DFT results

electrode reaction [MnCl2(H2O)4]⁺ + e⁻ = [MnCl2(H2O)4] in aqueous solution / r²SCAN-D4/SMD//B3LYP-D4 with 12 explicit outer waters (remark: the method's mean absolute error on like measurements is 0.30 V) / standard half-cell reduction potential versus SHE 1.05 V
C in Fd-3m, As on C's site next to interstitial H, charge 0, C3v symmetry / r2SCAN / H–As bond length at the defect 1.436 angstrom / net integrated spin magnetization 0 μB
gas-phase reaction e + GeF2Br2 → GeF2Br + Br⁺ + 2e / PBE0-D3(BJ)//ωB97X-D3(BJ) (remark: not checked against measurements) / 0 K thermochemical threshold energy 14.98 eV
B32 LiAl, r2SCAN structure / LAK + Boltzmann transport with a constant relaxation time (remark: the same calculation in r2SCAN missed its lab check on Hall coefficients for a constant mean free path; the mean Hall coefficient's sign depends on the scattering that is assumed) / low-field ordinary Hall constant at 295 K (positive if hole-like) 52.4 ×10⁻¹⁰ m³/C
monoclinic HfO2, P_O center, on the O site with 3 Hf neighbours at a mean 2.08 Å, net spin 1 μB at charge 0 and 0 μB at charge -1 / HSE06 (remark: one charge is never the lowest (negative U); such barriers missed their lab check, and real ones can be far lower) / classical electron-capture energy barrier from the crossing of the configuration-coordinate curves, initial charge 0 0.57 eV / Marcus activation energy for electron capture by the defect in charge state 0 0.59 eV
low-density amorphous InGaZnO4 (4.75 g/cm³) with one O atom replaced by N, at an O site originally bonded to Ga at 1.81 Å, In at 2.05 Å, In at 2.21 Å / HSE06 (remark: a learned potential made the glass; not checked against measurements, and a related check on crystals missed; a single hole may be bound too weakly; one site in one model; may include the glass's own relaxation) / transition level ε(+1/0) measured down from the CBM 1.59 eV / transition level ε(0/−1) measured down from the CBM 0.88 eV / transition level ε(+1/0) measured from the VBM 1.17 eV / transition level ε(0/−1) measured from the VBM 1.87 eV
As-substituted CoSi2(111) (Si-terminated, one Si → As, site depth 1.5 Å) / BEEF-vdW on rescaled rev-vdW-DF2 geometries (remark: the same calculation in rev-vdW-DF2 missed its lab check on pure metals; the thin clean slab is slightly more stable with its upper planes slid) / substitution energy of As for Si (As referenced to gas-phase AsH3 minus 3/2 H2, Si to solid Si) 0.07 eV / energy of the impurity at this site relative to the same kind of site 6.1 Å deep (negative means more stable here) -0.04 eV
reaction Mo(N(CH3)2)N* → Mo(N(CH3)2)* + N* on Mo/N-terminated β-Mo2N(001) / optB88-vdW//rev-vdW-DF2 (remark: the same calculation in rev-vdW-DF2 missed its lab check) / forward barrier E_a,fwd, referenced to the adsorbed reactant 1.21 eV
reactant complex of the gas-phase reaction CoCp(CO) + Si(CH3)(OSiH3)3 → Co(Si(OSiH3)3)(CH3)Cp(CO), triplet; second reactant: a molecular model of a methyl; surface modeled: a low-k organosilicate / PW6B95-D3(BJ)//ωB97X-D3(BJ) (remark: not checked against measurements) / relative enthalpy at 298 K (vs. separated reactants) -37.3 kJ/mol
OH⁻ attack on a Si(OSiH3)(OH)F-OSiH3 cluster representing SiO2 with Si–O bond rupture in aqueous medium, 3 further explicit waters, etchant at 1 mol/L, associative path / PBE0-D3(BJ)/SMD//B3LYP-D4 (remark: this method missed its lab check) / reactant-complex free energy at 25 °C, referenced to the free reactants -28.0 kJ/mol / ΔG‡(TS1) vs. separated reactants (Si–O formation, 25 °C) 35.4 kJ/mol / ΔG(INT) vs. separated reactants (adduct, 25 °C) -19.5 kJ/mol / G_rel(TS2) at 25 °C (Si–O bond rupture, isolated reactants = 0) 13.8 kJ/mol / free energy of the product complex with respect to the isolated reactants at 25 °C -24.2 kJ/mol
6-atom silver nucleus on the clean GaAs(110) surface, lowest flat-lying form / r²SCAN+rVV10 (remark: the flat form isn't level) / shortest Ag-Ag distance in the cluster 2.71 angstrom / nearest-neighbour distance to surface As 2.53 angstrom / total Bader charge of the cluster 0.26 e / net Hirshfeld spin moment of the cluster 0.0 μB / cluster–support adhesion energy, E_adh (gas-phase cluster fixed in the adsorbed geometry as reference, positive for binding) 8.32 eV
bare Ru(0001), band of the torsion of CH3 bonded to three Ru (one mode per cell) at the reacting site before the step Me* + H* → CH4 (earlier: CH4 dissociates at a bond to H), 1.0 nm² cell / rev-vdW-DF2 (remark: such values missed their lab check in r2SCAN+rVV10) / harmonic vibrational wavenumber ν̃ 467 cm⁻¹
zb-AlN:Er with Er on 41.7% of cation sites, stress-free, one quasi-random Al28Er20N48 cell / r²SCAN+rVV10 / average Bader charge of Al 2.47 e / average Bader charge of Er 1.87 e / average Bader charge of N -2.22 e
Si in #227, in tension along [211], other stresses relaxed / r2SCAN / ε_trans along [01-1] at ε_axial = +15% -2.3 % / ε_trans along [01-1] at ε_axial = +17.5% -2.5 % / ε_trans along [01-1] at ε_axial = +20% -2.7 % / ε_trans along [01-1] at ε_axial = +22.5% -3.0 % / ε_trans along [01-1] at ε_axial = +25% -3.5 %
w-GaN:La with La at 8.33% of cation sites, stress-free, one quasi-random Ga44La4N48 cell / LDA (remark: not checked against measurements) / ε_⊥^S (static, E ⊥ c) 11.38 / static relative permittivity ε_r along c at constant strain 12.72
α-quartz SiO2, (B_Si + Cu_i) complex, in its lowest form at each charge / DD-r²SCAN (remark: not checked against measurements) / Ω_rel at q = 0 -5.6 Å3 / strain derivative of the formation energy in charge state 0 under tensile biaxial strain in the (001) plane 3 meV/% / dE_f/dε for uniaxial stress ∥ [100] (ε > 0 in tension, q = 0, min. over orientations) -23 meV/% / rate of change of the formation energy with uniaxial-stress tensile strain along [100], q = 0, highest value over orientations 13 meV/%
SiO2 on Si3N4, N atom (bonded to 3 Si at 1.71 to 1.77 Å; 1.7 Å from the defect's centre; 5.0 Å into the amorphous Si3N4 from the interface) at a Si dangling bond (backed by three N) (charge +1; 6.4 Å into the amorphous Si3N4 from the interface) in a stack / r²SCAN ΔSCF on HSE06 geometries (remark: atoms' shifts narrowly missed their lab check; one small model of the interface) / N 1s binding energy shift relative to the average inside the defect-free amorphous Si3N4 1.08 eV
O-site N dopant in amorphous InGaZnO (In/Ga/Zn = 1/1/2), at an O site originally bonded to Zn at 1.94 Å, Zn at 2.00 Å, In at 2.12 Å, Ga at 2.14 Å / DD-PBE0 (remark: a learned potential made the glass; not checked against measurements, and a related check on crystals missed; a single hole may be bound too weakly; one site in one model) / transition level ε(+1/0) measured down from the CBM 1.77 eV / transition level ε(0/−1) measured down from the CBM 1.75 eV / transition level ε(+1/0) measured from the VBM 1.78 eV / transition level ε(0/−1) measured from the VBM 1.80 eV
Ti5Si3(10-10) in #193, outer planes as cut: Ti2/Ti2/Ti2Si2/Ti2 at depths of 0.0/0.5/2.2/3.8 Å / optB88-vdW//rev-vdW-DF2 (remark: not checked against measurements) / vacuum work function 4.05 eV; vs expt.: Ti5Si3 (P63/mcm): work function 3.71 eV
the transition state of the gas-phase oxidative addition PtCl2(CO)2 + H2 → PtH2Cl2(CO)2, singlet path / ωB97X-D3(BJ) / d(H–H) of the breaking bond 0.99 angstrom / Mayer bond order (MBO) of the H–H bond being broken 0.53 / d(Pt–H) of the forming bond 1.68 angstrom / Mayer bond order (MBO) of the Pt–H bond being formed 0.44
amorphous In-Ga-Zn oxide (In:Ga:Zn = 1:3:6), O atom (bonded to 2 Ga and 2 Zn; 2.96 Å from the defect) at interstitial H (charge -1; as H on metal; nearest metals Zn at 1.7 Å, In at 1.9 Å, Zn at 2.8 Å, Zn at 2.9 Å and Zn at 3.2 Å) / r2SCAN (remark: such values missed their lab check; a learned potential made the glass; usually not the lowest form at this charge) / ¹⁷O quadrupole coupling constant (C_Q) 2.78 MHz / electric-field-gradient (EFG) asymmetry η 0.20
the reaction W(CH3)2(CH)* → W(CH3)2* + CH* on W(110) / harmonic transition-state theory on rev-vdW-DF2 (remark: this method missed its lab check on barriers; the saddle has no imaginary mode on a rigid slab; the barrier may be too low, as DFT didn't follow the whole path) / 200 °C forward rate constant, log10(k/s⁻¹) 7.7 / 300 °C forward rate constant, log10(k/s⁻¹) 8.5 / 400 °C forward rate constant, log10(k/s⁻¹) 9.1 / log₁₀(k_−1/s⁻¹), reverse step, per site with θ = 1 for each reacting adsorbate, T = 300 °C 5.3
adsorbed CoH(PF3)3 on CoSi(100) (mixed Co/Si termination, 15.4 Si/nm² preadsorbed), 1.56 nm² cell / rev-vdW-DF2 (remark: the layer is metastable) / shortest adsorbate-to-substrate Co–Si bond distance 2.36 angstrom / max. Co-P bond length (adsorbate) 2.10 angstrom / intra-adsorbate F–P bond length 1.58 angstrom / intra-adsorbate Co–H bond length 1.55 angstrom
BH2OCH(CH2N(CH3)2)(CH3) adsorbed on the Ni(111) surface / r²SCAN+rVV10//rev-vdW-DF2 (remark: the same calculation in rev-vdW-DF2 missed its lab check on binding energies) / harmonic Gibbs free energy of adsorption at 10 Pa and 200 °C -0.81 eV / harmonic Gibbs free energy of adsorption at 10 Pa and 300 °C -0.53 eV / harmonic Gibbs free energy of adsorption at 10 Pa and 400 °C -0.25 eV
wurtzite AlN in #186, (C_N + H_i) complex, charge -1, spin 1/2, about Cs symmetry, nucleus: Al with 3 N at 1.90 to 1.91 Å and 1 C at 1.91 Å, 2.31 Å from the atom with the most spin, mean of 2 alike / HSE06 (remark: this charge is never the stable one; the isotropic part lacks core polarization) / aluminum-27 A-tensor principal value closest to zero 19.1 MHz / intermediate-magnitude principal value of the ²⁷Al hyperfine tensor 19.4 MHz / largest-magnitude principal value of the ²⁷Al hyperfine tensor 26.8 MHz
clean Cu(111), reaction Ru(EtCp)2 → C14H17Ru* + H* (by C-H scission; Ru(EtCp)2 = bis(ethylcyclopentadienyl)ruthenium) at a full inhibitor layer of trichloro(propyl)silane (bound by Si(nPr)Cl3 → SiC3H7Cl2* + Cl*; 2.0 per nm²), 1.48 nm² cell, gas at 10 Pa / transition-state theory on r²SCAN+rVV10 (remark: not checked against measurements; an unconfirmed saddle; assumes that the H is carried off; the inhibitors move aside, over an unknown barrier; with estimated vibrations) / log10(r_net / s⁻¹) per site at 150 °C, competing reactions neglected -6.5 / log10(r_net / s⁻¹) per site at 250 °C, competing reactions neglected -5.4 / log10(r_net / s⁻¹) per site at 350 °C, competing reactions neglected -4.6
Al(C2H5)2Cl* → Al(C2H5)2* + Cl* on Al/Ni-terminated NiAl(110) / rev-vdW-DF2 (remark: this method missed its lab check; no saddle was found on the path) / activation energy along the proposed path, from the adsorbed reactant 0.17 eV / top of the proposed energy profile, with the gas-phase reactant as the zero of energy -1.17 eV
tetragonal rutile SnO2, (N_O + V_O) complex, in its lowest form at each charge / HSE06 (remark: the supercell may bias an open shell's anisotropy; not checked against measurements) / biaxial strain coefficient of the formation energy ((001) plane, tensile strain positive) in charge state +2, Fermi energy at the valence-band maximum -8 meV/% / ∂E_form/∂ε for [100] uniaxial loading with free lateral relaxation, tensile strain positive, charge +2, Fermi energy at the VBM -2 meV/%
amorphous In-Ga-Zn-O (In:Ga:Zn = 4:2:3), Ga atom (bonded to 4 O; 2.56 Å from the defect) at an O vacancy (charge +2; the missing O was bonded to 1 In, 1 Ga and 2 Zn; nearest metals Zn at 2.1 Å, In at 2.5 Å, Ga at 2.6 Å, Zn at 2.7 Å and Zn at 3.5 Å) / r2SCAN (remark: such values missed their lab check; a learned potential made the glass; includes a lasting rearrangement of the glass) / ⁷¹Ga quadrupole coupling C_Q (eQV_zz/h) 26.3 MHz / electric-field-gradient (EFG) asymmetry η 0.71
the fifth transition state in the aqueous cleavage of the Si-N bond of Si(NH2)3-N(SiH3)2 (a cluster model of silicon nitride) by water (helped by NH4⁺), 3 further explicit waters, etchant at 1 mol/L, associative path; at this point: H transfer / ωB97M-V/SMD//B3LYP-D4 / Wiberg bond order (WBO) of the silicon–nitrogen bond to the leaving group 0.50 / intrinsic atomic orbital partial charge on the central silicon atom 1.72 e / leaving-nitrogen IAO charge -1.15 e
*SiHCl → *SiH + *Cl on t-MoSi2(112) (tetragonal phase, Si-terminated) / rev-vdW-DF2 / d_TS(Si-Cl), breaking bond 2.28 angstrom / magnitude of the imaginary frequency at the transition state in the rigid-slab approximation 60 cm⁻¹ / total net Bader charge of the adsorbed species in the TS geometry -0.25 e / zero-point vibrational energy correction to the forward reaction barrier -0.02 eV
gas-phase ion-pair formation e⁻ + BH(NMe3) → BH⁻ + NMe3⁺ + e⁻ / CCSD(T)//ωB97X-D3(BJ) (remark: not checked against measurements; a ground state's spin is unsure) / 0 K thermochemical threshold energy 8.77 eV